Task: estimate the r²SCAN ΔSCF on r²SCAN+rVV10 geometries result for an Al atom (bonded to H and 2 C, and to O of the surface) of intact adsorbed AlHMe2 on amorphous HfO2 with 6.7 OH groups/nm² (coverage 0.84 per nm²) (remark: its lab check passed, but had no case like this; one small patch, and a learned potential made the glass; its calibration, in a metal, may not carry over).
Answer: core-level Al 2p3/2 binding energy (from the vacuum level of the adsorbate-free surface, calibrated to one measured line) 77.00 eV

Q: What does PBEsol ΔSCF on r²SCAN+rVV10 geometries give for a surface Al atom (bonded to 8 Al, and to Sn of the adsorbate; 0.1 Å above the adsorbate-free surface's top heavy atom; one of 2 alike) beside reacted Sn(NMe2)4 (split into C6H18N3Sn (on Al) and C2H6N (on Al)) on uncovered (111) face of aluminum (coverage 0.91 per nm²) (remark: its lab check passed, but had no case like this; other products may be lower)?
A: The core-level Al 2p3/2 binding energy (from the Fermi level, calibrated to one measured line) is 72.59 eV and the core-level Al 2p3/2 binding-energy shift (relative to the substrate's own line) is -0.05 eV.

Task: estimate the PBEsol ΔSCF on r²SCAN+rVV10 geometries result for a surface Al atom (bonded to 3 N, and to F of the adsorbate; 0.1 Å below the adsorbate-free surface's top heavy atom) beside intact adsorbed hexafluorobutadiene on bare AlN(10-10) (coverage 1.08 per nm²) (remark: its lab check passed, but had no case like this; its calibration, in a metal, may not carry over; at best metastable, as a reacted form is lower).
Answer: core-level Al 2p3/2 binding energy (from the vacuum level of the adsorbate-free surface, calibrated to one measured line) 78.20 eV

Task: estimate the r²SCAN ΔSCF on r²SCAN+rVV10 geometries result for an Al atom (bonded to 3 N of the surface) of reacted AlMe2(OiPr) (split into Al (on N), 2 × CH3 (on Si) and C3H7O (on Si)) on bare (0001) face of beta-Si3N4 (coverage 0.67 per nm²) (remark: its lab check passed, but had no case like this; the surface is metastable, as it has a lower form; its calibration, in a metal, may not carry over; other products may be lower).
Answer: core-level Al 2p3/2 binding energy (from the vacuum level of the adsorbate-free surface, calibrated to one measured line) 80.40 eV

Q: What does PBEsol ΔSCF on r²SCAN+rVV10 geometries give for a surface Al atom (bonded to 4 O, and to Cl of the adsorbate; 1.0 Å below the adsorbate-free surface's top heavy atom) beside reacted BCl3 (split into BCl2 (on Al and O) and Cl (on Al)) on bare a-Al2O3 (coverage 0.90 per nm²) (remark: its lab check passed, but had no case like this; one small patch, and a learned potential made the glass; its calibration, in a metal, may not carry over; other products may be lower)?
A: The core-level Al 2p3/2 binding energy (from the vacuum level of the adsorbate-free surface, calibrated to one measured line) is 80.34 eV.

Q: What does RPBE ΔSCF on r²SCAN+rVV10 geometries give for an Al atom (in C2H6Al; bonded to 2 C, and to 5 Cu of the surface) of the adsorbed product of the step AlMe3 → AlMe2* + Me* on uncovered (110) face of copper (coverage 0.93 per nm²) (remark: its lab check passed, but had no case like this; its calibration, in a metal, may not carry over; the product may have lower forms)?
A: The core-level Al 2p3/2 binding energy (from the Fermi level, calibrated to one measured line) is 72.66 eV.

Q: What does r²SCAN ΔSCF on r²SCAN+rVV10 geometries give for an Al atom (in C2H6Al; bonded to 2 C, and to Si of the surface) of the adsorbed product of the step Si-H* + AlMe3 → Si-AlMe2* + CH4 on Si0.5Ge0.5(100)(2×1) surface with one hydrogen atom bonded to each end of every dimer (coverage 0.82 per nm²) (remark: its lab check passed, but had no case like this; one random arrangement of the alloy; its calibration, in a metal, may not carry over; the product may have lower forms)?
A: The core-level Al 2p3/2 binding energy (from the vacuum level of the adsorbate-free surface, calibrated to one measured line) is 77.98 eV.

Task: estimate the RPBE ΔSCF on r²SCAN+rVV10 geometries result for an Al atom (in a molecule with no bond to the surface; bonded to 3 C) of intact adsorbed AlEt3 on Ru(0001), with a full layer of H in fcc hollows (coverage 0.99 per nm²) (remark: its lab check passed, but had no case like this; its calibration, in a metal, may not carry over; a charge-transfer final state, so the main line may lie higher).
Answer: core-level Al 2p3/2 binding energy (from the Fermi level, calibrated to one measured line) 72.21 eV